Crystal, Symmetry, Case, Theory, Remark, μ_Mg in the PAW sphere at defect charge state q = +1 [Bohr magnetons]
Si2CN4, "Aea2, #41", magnesium interstitial defect (Mg(i)), r2SCAN, a lower state may be missing; this charge state isn't settled, 0.02